First-principles data

| Formula | System | Theory | Remark | Standard Gibbs energy change at 25 °C [kJ/mol] |
|---|---|---|---|---|
| aqueous conversion of [Ni(H2O)6]³⁺ (octahedral, doublet) to [Ni(H2O)6]³⁺ (octahedral, quartet) | - | r2SCAN-D4/SMD//B3LYP-D4 with no outer waters | not checked against measurements | 39.4 |
| aqueous conversion of [In(NO3)2(H2O)4]⁺ (octahedral, singlet, ligand bound by 2 O) to [In(NO3)2(H2O)4]⁺ (pentagonal bipyramidal, singlet, ligand bound by 3 O) | ligand, in any protonation state: nitrate | PBE0-D3(BJ)/SMD//B3LYP-D4 with no outer waters | not checked against measurements | -5.7 |
| aqueous conversion of [CuF(H2O)2] (T-shaped, singlet) to [CuF(H2O)] (linear, singlet) | reaction balanced with liquid water | LC-ωPBE-D3(BJ)/SMD//B3LYP-D4 with no outer waters | not checked against measurements | -8.7 |
| aqueous conversion of [CeF(H2O)7]³⁺ (square antiprismatic, singlet) to [CeF(H2O)6]³⁺ (pentagonal bipyramidal, singlet) | reaction balanced with liquid water | PBE0-D3(BJ)/SMD//B3LYP-D4 with no outer waters | not checked against measurements | 10.0 |
| aqueous conversion of [Cu(C5H5N)(H2O)4]²⁺ (square pyramidal, doublet, ligand bound by 1 ring N) to [Cu(C5H5N)(H2O)5]²⁺ (octahedral, doublet, ligand bound by 1 ring N) | balanced by liquid water; ligand, in any protonation state: pyridine | PBE0-D3(BJ)/SMD//B3LYP-D4 with no outer waters | not checked against measurements | 4.8 |
| aqueous conversion of [Cu(C5HF6O2)(H2O)2] (distorted tetrahedral, singlet, ligand bound by 2 carbonyl O) to [Cu(C5HF6O2)(H2O)] (T-shaped, singlet, ligand bound by 2 carbonyl O) | balanced by liquid water; ligand, in any protonation state: hexafluoroacetylacetonate | PBE0-D3(BJ)/SMD//B3LYP-D4 with no outer waters | not checked against measurements | -7.0 |
| aqueous conversion of [Ta(C2H4NO2)(OH)4] (octahedral, singlet, ligand bound by 1 O on N and 1 carbonyl O, protonated at amide N) to [TaO(C2H4NO2)(OH)2(H2O)] (octahedral, singlet, ligand bound by 1 O on N and 1 carbonyl O, protonated at amide N) | balanced by liquid water; ligand, in any protonation state: acetohydroxamate | ωB97M-V/SMD//B3LYP-D4 with 12 explicit outer waters and a learned potential's vibrations | not checked against measurements; unsure by about 10 kJ/mol | 12.0 |
| aqueous conversion of [FeCl5(H2O)]²⁻ (octahedral, sextet) to [FeCl5]²⁻ (trigonal bipyramidal, sextet) | reaction balanced with liquid water | ωB97M-V/SMD//B3LYP-D4 with no outer waters | not checked against measurements | -12.2 |
| aqueous conversion of [Mg(C3H2O4)(H2O)4] (octahedral, singlet, ligand bound by 2 carboxyl O) to [Mg(C3H2O4)(H2O)3] (trigonal bipyramidal, singlet, ligand bound by 2 carboxyl O) | balanced by liquid water; ligand, in any protonation state: malonate | r2SCAN-D4/SMD//B3LYP-D4 with no outer waters | not checked against measurements | 11.3 |
| reaction [HfF₂(OH)₃(H₂O)]⁻ (octahedral, singlet) → [HfF₂(OH)₃]⁻ (trigonal bipyramidal, singlet) in water | reaction balanced with liquid water | PBE0-D3(BJ)/SMD//B3LYP-D4 with no outer waters | not checked against measurements | 2.8 |
| aqueous conversion of [Co(C2H3N3)(H2O)5]²⁺ (octahedral, quartet, ligand bound by 1 ring N, protonated at ring N) to [Co(C2H3N3)(H2O)4]²⁺ (trigonal bipyramidal, quartet, ligand bound by 1 ring N, protonated at ring N) | balanced by liquid water; ligand, in any protonation state: 1,2,4-triazole | r2SCAN-D4/SMD//B3LYP-D4 with no outer waters | not checked against measurements | 27.5 |
| the aqueous conversion of [Hg(SO4)(H2O)5] (octahedral, singlet, ligand bound by 1 sulfuryl O) to [Hg(SO4)(H2O)3] (seesaw, singlet, ligand bound by 1 sulfuryl O) | balanced by liquid water; ligand, in any protonation state: sulfate | ωB97M-V/SMD//B3LYP-D4 with no outer waters | not checked against measurements | 9.5 |
| aqueous conversion of [Fe(C6H6O7)(H2O)4]⁺ (octahedral, sextet, ligand bound by 1 alcohol O and 1 carboxyl O, protonated at carboxyl O ×2) to [Fe(C6H6O7)(H2O)3]⁺ (octahedral, sextet, ligand bound by 1 alcohol O and 2 carboxyl O, protonated at carboxyl O ×2) | balanced by liquid water; ligand, in any protonation state: citrate | ωB97M-V/SMD//B3LYP-D4 with no outer waters | not checked against measurements | 2.1 |
| the aqueous conversion of [Ta(C5H7O2)(OH)4] (octahedral, singlet, ligand bound by 2 carbonyl O) to [TaO(C5H7O2)(OH)2] (square pyramidal, singlet, ligand bound by 2 carbonyl O) | balanced by liquid water; ligand, in any protonation state: acetylacetonate | r2SCAN-D4/SMD//B3LYP-D4 with no outer waters | not checked against measurements | 26.5 |
| aqueous conversion of [Zn(NH2OH)(H2O)5]²⁺ (octahedral, singlet, ligand bound by 1 amine N, protonated at O on N) to [Zn(NH2OH)(H2O)4]²⁺ (trigonal bipyramidal, singlet, ligand bound by 1 amine N, protonated at O on N) | balanced by liquid water; ligand, in any protonation state: hydroxylamine | r2SCAN-D4/SMD//B3LYP-D4 with no outer waters | not checked against measurements; a structure keeps a stray imaginary mode | 10.8 |
| aqueous conversion of [Sr(C2H6O7P2)(H2O)5] (square antiprismatic, singlet, ligand bound by 1 alcohol OH and 2 phosphoryl O, protonated at coordinated alcohol O and phosphoryl O ×2) to [Sr(C2H6O7P2)(H2O)7] (capped square antiprismatic, singlet, ligand bound by 1 alcohol OH and 1 phosphoryl OH, protonated at coordinated alcohol O, coordinated phosphoryl O and phosphoryl O) | balanced by liquid water; ligand, in any protonation state: 1-hydroxyethane-1,1-diphosphonate | PBE0-D3(BJ)/SMD//B3LYP-D4 with no outer waters | not checked against measurements | 16.7 |